{"formula": "amorphous In-Ga oxide (In:Ga = 1:2)", "case": "O atom (bonded to 1 In and 2 Ga at 1.84 to 2.19 Å), defect-free, quenched sample 2", "xc": "r²SCAN with semicore states", "remark": "such values missed their lab check; a learned potential made the glass", "¹⁷O C_Q [MHz]": 4.97}
{"formula": "regular Si-O bond near the interface of SiO2 on the polar faces of GaN", "case": "1.3 Å into the amorphous SiO2 from interface 1, the Ga face, (0001), of GaN against SiO2, total charge 0, reaction: Si-O + H2O → Si-OH + H-O", "xc": "HSE06 + transition-state theory with a kT/h prefactor", "remark": "one path at one site in one model; an end point may not be fully relaxed; more than one step, with one saddle converged; not checked against measurements", "log10 of the forward rate constant (s⁻¹) from the ZPE-corrected barrier at 125 °C": -14.7, "log10 of the forward rate constant (s⁻¹) from the ZPE-corrected barrier at 400 °C": -3.2}
{"formula": "O interstitial in amorphous In-Zn-O (In:Zn = 1:5)", "case": "at a site where it rests at charge 0 as a peroxide ion, with O bonded to Zn at 1.99 Å, In at 2.21 Å, and O bonded to Zn at 2.03 Å, In at 2.20 Å, In at 2.47 Å", "xc": "HISS", "remark": "a learned potential made the glass; not checked against measurements, and a related check on crystals missed; a single hole may be bound too weakly; one site in one model; includes a lasting rearrangement of the glass", "effective Hubbard correlation energy U of the defect [eV]": -1.40}
{"formula": "amorphous SiO₂ surface bearing 4.1 OH groups per nm²", "case": "MoO2Cl2 adsorbed on a full inhibitor layer of pyridine (bound by pyridine → pyridine*; 2.1 per nm²), 1.45 nm² of surface per supercell", "xc": "HSE06-D3(BJ)//r²SCAN+rVV10", "remark": "not checked against measurements; one patch of a glass that a learned potential made; the slab has a lower form", "adsorption energy for molecular (undissociated) adsorption, negative if favorable [eV]": -1.18}
{"formula": "H interstitial in amorphous In-Ga-Zn-O (In:Ga:Zn = 5:1:3)", "case": "168-atom supercell, sample 3", "xc": "HSE06 (relaxed in HSE06)", "remark": "a learned potential made the glass; the activation energy is too high, to judge by measurements", "minimax barrier for long-range diffusion starting at the lowest-energy site, charge state +1 [eV]": 1.40}
{"formula": "the reaction CH* → C* + H* on Si-terminated IrSi(011) (axes b < a < c)", "xc": "optB88-vdW//rev-vdW-DF2", "remark": "the same calculation in rev-vdW-DF2 missed its lab check; the surface itself rearranges", "E_a from the adsorbed reactant [eV]": 1.49}
{"formula": "amorphous InGaZnO4 (cooled at 3 K/ps)", "case": "H atom (neighbours Zn at 1.74 Å (which has 4 O), In at 1.85 Å (4 O); nearest O at 2.42 and 2.50 Å) at an O vacancy holding one H (charge -1; as H on metal; the missing O was bonded to 2 Ga and 1 Zn; nearest metals Zn at 1.4 Å, Ga at 1.4 Å, Ga at 2.0 Å, Zn at 3.4 Å and Zn at 3.7 Å)", "xc": "DFT-r2SCAN", "remark": "such values missed their lab check, which had only other elements; a learned potential made the glass; it may ionize in a larger cell; metals trap two of the electrons, and in HSE06 such forms are almost never as stable as charge +1; the sign means little, as η is near 1", "²H NMR quadrupolar coupling parameter C_Q [MHz]": 0.039, "electric-field-gradient (EFG) asymmetry η": 0.91}
{"formula": "rearranged form of bare monoclinic HfO2(001), after replacing 8.5 O per nm² by S", "case": "periodic surface cell, 1.05 nm² in area", "xc": "r²SCAN+rVV10", "remark": "a rebuilt layer, which a real surface needn't reach", "valence band edge of the top half of the slab, referenced to the vacuum level [eV]": -7.13, "lowest empty level of the top half of the slab, measured from vacuum [eV]": -4.70}
{"formula": "CuO(hfac) on Cu(111)", "case": "hfac: hexafluoroacetylacetonate", "xc": "rev-vdW-DF2", "net atoms-in-molecules (AIM) charge of the adsorbate [e]": -1.03, "change in work function due to adsorption of one adsorbate per 1.41 nm² [eV]": 0.32, "ω_max of the adsorbate (harmonic) [cm-1]": 3136}
{"formula": "4H-SiC(0001), with one H on each top Si atom, after adsorbing 3.1 HCl per nm²", "case": "periodic surface cell, 0.98 nm² in area", "xc": "r²SCAN+rVV10", "remark": "a rebuilt layer, which a real surface needn't reach; from a provisional projection; on the hexagonally stacked one of this polytype's two terraces", "mean ICOHP per Cl–Si bond, added Cl with 1 Si neighbours [eV]": -7.34, "mean Cl-Si bond order (ICOBI) for added Cl bonded to 1 Si": 0.87}
{"formula": "subsurface oxygen occupying an interstitial position in Pd(111)", "case": "1.7 O atoms/nm², lowest-energy site 2.15–4.3 Å below the surface", "xc": "BEEF-vdW on rescaled rev-vdW-DF2 geometries", "remark": "the same calculation in rev-vdW-DF2 missed its lab check on pure metals", "absorption energy (O referenced to gas-phase H₂O − H₂, negative = exothermic) [eV]": 2.96, "relative energy vs. surface O [eV]": 1.81}
{"formula": "phosphosilicate glass (P/Si molar ratio 0.125, simulated as Si₃₂P₄O₇₄)", "case": "one Ar atom, guest stationary in the most stable position of one cell, its centre 3.02 Å from the nearest atom of the empty glass, nearest guest–host pair Ar–O at 3.16 Å", "xc": "r²SCAN+rVV10", "remark": "the glass is a bond-switching model", "highest harmonic normal-mode frequency of the gas species with the glass network fixed [cm-1]": 90, "2nd highest harmonic normal-mode frequency of the gas species with the glass network fixed [cm-1]": 70, "3rd highest harmonic frequency of the guest (host atoms fixed) [cm-1]": 50}
{"formula": "gas-phase dissociative electron attachment e⁻ + AlMe2(vinyl) → AlMe(vinyl) + CH3⁻", "xc": "CCSD(T)//ωB97X-D3(BJ)", "remark": "not checked against measurements", "thermochemical threshold E_th(0 K) [eV]": 3.51}
{"formula": "B2 Ir5 Mg2 Zn1", "sg": "P4/mbm", "case": "r2SCAN lattice parameters and atomic positions", "xc": "LAK", "⟨v_F⟩ [×10⁵ m/s]": 7.46}
{"formula": "amorphous In-Ga-Zn oxide (In:Ga:Zn = 1:2:1)", "case": "O atom (bonded to 2 Ga and 1 Zn; to 3 Ga and 1 Zn without the defect; 3.81 Å from the defect) at an O vacancy holding two H (charge +2; as one H on metal and a hydroxyl; the missing O was bonded to 1 Ga and 3 Zn; nearest metals Zn at 1.8 Å, Zn at 1.9 Å, Zn at 2.1 Å, Ga at 2.4 Å and In at 3.4 Å)", "xc": "LAK on r²SCAN geometries", "remark": "such values missed their lab check; a learned potential made the glass", "¹⁷O C_Q [MHz]": -3.21}
{"formula": "layer of adsorbed C5H5 on the Hf/N-terminated HfN(100) slab", "case": "slab area 1.03 × 10⁻¹⁴ cm² per cell", "xc": "rev-vdW-DF2", "surface work function at 1.0 adsorbates/nm² [eV]": 3.06, "average Bader charge per adsorbate at a coverage of 1.0 nm⁻² [e]": -0.68, "surface work function at 1.9 adsorbates/nm² [eV]": 3.26, "average Bader charge per adsorbate at a coverage of 1.9 nm⁻² [e]": -0.67}
{"formula": "a-MoO₃ surface (4.1 OH nm⁻²) representing the native oxide of molybdenum", "case": "3-hexyne adsorbed, 1.46 nm² of surface per supercell", "xc": "r²SCAN+rVV10", "remark": "not checked against measurements; one patch of a glass that a learned potential made", "adsorption energy for molecular (undissociated) adsorption, negative if favorable [eV]": -0.59}
{"formula": "TiCpCl2 adsorbed on Si-terminated TiSi(210) (axes b < c < a)", "xc": "RPBE//rev-vdW-DF2", "remark": "the same calculation in rev-vdW-DF2 missed its lab check", "formation energy (reference phases: Ti(s), CH₄(g), HCl(g), H₂(g)) [eV]": 2.40}
{"formula": "clean Ru(0001) surface", "case": "tetrakis(ethylmethylamido)hafnium adsorbed on a full inhibitor layer of aniline (bound by aniline → C6H6N* + ½ H2; 1.9 per nm²), 1.57 nm² of surface per supercell", "xc": "transition-state theory on rev-vdW-DF2//r²SCAN+rVV10", "remark": "not checked against measurements; with estimated vibrations", "Arrhenius activation energy of molecular desorption at 250 °C [eV]": 0.90, "log10(k_des/s⁻¹) for molecular desorption at 150 °C": 9.8, "log10(k_des/s⁻¹) for molecular desorption at 250 °C": 11.8}
{"formula": "clean W(110) surface", "case": "surface W atom (bonded to 10 W, and to 3 C of the adsorbate; 0.1 Å above the adsorbate-free surface's top heavy atom) beside intact adsorbed aniline, at a coverage of 0.88/nm²", "xc": "r²SCAN ΔSCF on r²SCAN+rVV10 geometries", "remark": "its lab check passed, but had no case like this", "E_B(W 4f7/2) (E_F = 0, calibrated to one experimental line) [eV]": 31.20, "E_B(W 4f7/2) − E_B(substrate W 4f7/2) [eV]": -0.19, "initial-state part of BE(W 4f7/2) − BE(substrate W 4f7/2) [eV]": -0.12, "final-state component of the W 4f7/2 CLS (referenced to the substrate line) [eV]": -0.07}
{"formula": "gas-phase dissociative ionization e⁻ + BH3(py) → BH3⁺ + pyridine + 2 e⁻", "case": "py: pyridine", "xc": "ωB97M-V//ωB97X-D3(BJ)", "remark": "not checked against measurements", "thermochemical threshold E_th(0 K) [eV]": 13.21}
{"formula": "methylated silica glass (SiCOH) with three Si atoms per methyl group (simulation cell Si₃₀C₁₀O₅₅H₃₀)", "case": "reaction Si-O + NH3 → Si-NH2 + H-O of one molecule with one Si-O bond, reaction product at one 1.63 Å bond chosen for a low-energy saddle point, where the attacked Si had 4 O neighbours and the leaving O had 2 Si, its other bond lying at 126° to this one", "xc": "r²SCAN+rVV10", "remark": "the glass is a bond-switching model", "Bader effective charge of the Si being attacked [e]": 3.22, "AIM charge on the departing oxygen atom [e]": -1.53, "QTAIM charge of the molecule's N atom [e]": -1.60, "Bader charge q(H) of the transferred atom [e]": 0.66}
{"formula": "free pair of neutral sulfur and mercury atoms", "case": "lowest state found, φ defined by V(r) = (Z_1Z_2e²/4πε_0r)φ(r)", "xc": "scalar-relativistic r²SCAN", "remark": "not checked against measurements", "screening function χ at an internuclear separation of 1.3 Å": 0.00258, "screening function χ at an internuclear separation of 1.4 Å": 0.00176, "screening function χ at an internuclear separation of 1.5 Å": 0.00117, "screening function χ at an internuclear separation of 1.6 Å": 0.000737, "screening function χ at an internuclear separation of 1.8 Å": 0.000225, "screening function χ at an internuclear separation of 2 Å": 1.79e-06}
{"formula": "wurtzite GaN", "sg": "P63mc", "case": "W on Ga's site, net spin 1 μB at charge +2 and 2 μB at charge +1", "xc": "HISS", "remark": "such values missed their lab check", "reorganisation energy λ for q = +2, starting at the q = +1 equilibrium geometry [eV]": 0.72, "Huang–Rhys factor on the q = +2 potential energy surface, starting from the q = +1 structure": 12, "ħω_eff, charge state q = +2, along the +2/+1 configuration coordinate [meV]": 53, "reorganisation energy λ for q = +1, starting at the q = +2 equilibrium geometry [eV]": 0.71, "Huang–Rhys factor on the q = +1 potential energy surface, starting from the q = +2 structure": 13, "ħω_eff, charge state q = +1, along the +2/+1 configuration coordinate [meV]": 51}
{"formula": "α-As2Te3", "sg": "C2/m", "case": "Si on As's site, on the 4i site with 6 Te neighbours at a mean 2.87 Å", "xc": "G0W0 from r²SCAN + r²SCAN+rVV10 relaxation energies", "remark": "spin-orbit coupling matters here, and is left out; a charge may not be stable; not converged with the cell's size; not checked against measurements", "(+/0) defect level above the top of the valence band [eV]": 0.39, "acceptor ionization energy (0/−) [eV]": 0.42}
{"formula": "rhombohedral LaAlO₃", "case": "complex formed by N replacing O and Mg replacing Al, charge +3, C1 symmetry, local vibrational mode: the 2nd highest of 2 found about its light atoms, mainly a stretch of O-N", "xc": "DFT-r2SCAN", "remark": "its lab check passed, but had no case like this; the defect has a further local mode, which wasn't calculated", "wave number within the harmonic approximation [cm-1]": 966, "harmonic frequency ω with nitrogen-15 substituted for the defect's nitrogen-14 atom [cm-1]": 947, "ω_harm (¹⁶O→¹⁸O, one O at 1.37 Å from defect N) [cm-1]": 949}
{"formula": "a parallel bilayer of SnS2 in AbC BcA stacking", "case": "sites lettered from the bottom, anions in capitals", "xc": "r²SCAN+rVV10", "vertical separation between the closest atomic planes of neighboring layers [angstrom]": 3.127, "interlayer shear frequency ω_S in the rigid-layer model [cm-1]": 16.7, "ω_LBM (rigid layers) [cm-1]": 31.5}
{"formula": "Si₂H₆ adspecies on the Si termination of NbSi₂(10-12)", "xc": "optB88-vdW//rev-vdW-DF2", "remark": "the same calculation in rev-vdW-DF2 missed its lab check on binding energies; some starts fell apart, so it may be short-lived", "ΔG_ads (harmonic approximation, 200 °C, 10 Pa) [eV]": 0.38, "ΔG_ads (harmonic approximation, 300 °C, 10 Pa) [eV]": 0.63, "ΔG_ads (harmonic approximation, 400 °C, 10 Pa) [eV]": 0.88}
{"formula": "[In(C₄H₄O₅)(H₂O)₃]⁺ in aqueous solution", "case": "octahedral, singlet, ligand bound by 1 alcohol OH and 2 carboxyl O, protonated at coordinated alcohol O; ligand, in any protonation state: L-malate", "xc": "ωB97M-V/SMD//B3LYP-D4 with 12 explicit outer waters", "total intrinsic atomic orbital (IAO) charge on the outer waters [e]": 0.48}
{"formula": "bare C54 TiSi₂(001) surface", "case": "tricarbonyl(trimethylenemethane)ruthenium adsorbed on a full inhibitor layer of 3-hexyne (bound by hexyne → C6H9* + H*; 2.6 per nm²), less one molecule per cell,, 1.57 nm² of surface per supercell", "xc": "rev-vdW-DF2//r²SCAN+rVV10", "remark": "not checked against measurements; the slab has a lower form", "adsorption energy for molecular (undissociated) adsorption, negative if favorable [eV]": -0.91}
{"formula": "gaseous PtCl(CO)2⁺", "case": "cation of: dicarbonylchloroplatinum", "xc": "ωB97M-V//ωB97X-D3(BJ)", "2S+1 (ground state)": 1}
{"formula": "BH₂N(C(CH₃)(NCH₃))(CH₃) adsorbate on the Co(0001) slab", "xc": "r²SCAN+rVV10//rev-vdW-DF2", "remark": "the same calculation in rev-vdW-DF2 missed its lab check on binding energies", "ΔG_ads (harmonic approximation, 200 °C, 10 Pa) [eV]": -1.19, "ΔG_ads (harmonic approximation, 300 °C, 10 Pa) [eV]": -0.87, "ΔG_ads (harmonic approximation, 400 °C, 10 Pa) [eV]": -0.55}